## Cd4SSe2Te [Amm2], under 4 GPa
r2SCAN results
calculated lowest direct band-gap energy E_dir: 0.710 eV